Computed values

We ran r2SCAN molecular dynamics on one impact of a neutral 35 eV Ar atom on bare Si0.5Ge0.5(100), with buckled dimers (p(2×2)) (incident along the normal, aimed at a point 0.1 Å from the highest atom, which is Ge, on a line that passes 0.09 Å from Ge at the top and 1.84 Å from Ge 1.7 Å below the top, slab at 0 K, depths below the host's highest atom, negative above it) (remark: the slab is thin for this impact; one trajectory, not a mean) and found that its projectile depth at 1 fs is -3.87 angstrom, its projectile depth at 6 fs is -3.22 angstrom, its projectile depth at 11 fs is -2.57 angstrom, its projectile depth at 16.2 fs is -1.92 angstrom, its projectile depth at 23.4 fs is -1.23 angstrom and its projectile depth at 43.8 fs is -1.71 angstrom.
When one impact of a neutral 25 eV Ar atom on α-cristobalite SiO2(101) with 4.9 single silanols per nm², after adding 4.9 HCl per nm² (incident along the normal, aimed at a point 0.1 Å from the highest Si atom, on a line that passes 1.42 Å from Cl 2.3 Å above the top and 0.07 Å from H 0.8 Å above the top, slab at 0 K, depths below the host's highest atom, negative above it) is calculated with r2SCAN molecular dynamics (remark: one trajectory, not a mean), the projectile depth at 33.9 fs is -2.48 angstrom, the projectile depth at 41.4 fs is -1.96 angstrom, the projectile depth at 87.5 fs is -0.69 angstrom, the projectile depth at 161.7 fs is -0.13 angstrom, the projectile depth at 304.7 fs is -1.75 angstrom and the projectile depth at 443.7 fs is -3.66 angstrom.
When one impact of a neutral 25 eV O atom on reconstructed, unterminated β-Si$_{3}$N$_{4}$(0001) slab (incident along the normal, on a line that passes 1.78 Å from N 0.8 Å below the top and 0.46 Å from Si 1.9 Å below the top, slab at 0 K, depths below the host's highest atom, negative above it) is calculated with r2SCAN molecular dynamics (remark: one trajectory, not a mean), the projectile depth at 24.7 fs is 0.75 angstrom, the projectile depth at 32.2 fs is 0.54 angstrom, the projectile depth at 48.3 fs is 0.44 angstrom, the projectile depth at 71.8 fs is 0.49 angstrom, the projectile depth at 122.4 fs is -0.14 angstrom and the projectile depth at 185.6 fs is -0.80 angstrom.
We ran r2SCAN molecular dynamics on one impact of a neutral 50 eV Ar atom on hydroxylated monoclinic-HfO$_{2}$($\bar{1}$11) carrying 2.3 terminal and 2.3 bridging OH/nm² (incident along the normal, aimed at a point 0.1 Å from the highest Hf atom, on a line that passes 1.78 Å from O 0.7 Å below the top and 0.10 Å from Hf 1.7 Å below the top, slab at 0 K, depths below the host's highest atom, negative above it) (remark: the pseudopotentials make the closest collision's repulsion too high; one trajectory, not a mean) and found that its projectile depth at 26.7 fs is 0.27 angstrom, its projectile depth at 34.1 fs is -0.42 angstrom, its projectile depth at 40.5 fs is -1.06 angstrom and its projectile depth at 46.9 fs is -1.70 angstrom.